Computed values

Formula  Symmetry  Case  Method  Remark  ⁸⁷Sr QCC (eQV_zz/h) [MHz]  net spin within the atom's Voronoi cell [electrons]
HfO2  Pca21  Sr on Hf's site next to Sr on Hf's site, charge -1, spin 1/2, about C1 symmetry, nucleus: Sr with 8 O at 2.33 to 2.96 Å, part of the defect, 2.33 Å from the atom with the most spin  DD-PBE0 on HSE06 geometries  the electron may be partly the host's own  -84.1  0.023
tetragonal strontium titanate  -  Ag_Ti, charge -1, spin 1, about C1 symmetry, nucleus: Sr with 12 O at 2.60 to 2.98 Å, 3.37 Å from the atom with the most spin, mean of 4 alike  r²SCAN on HSE06 geometries  some of the distortion may be the host's own  -8.40  -0.002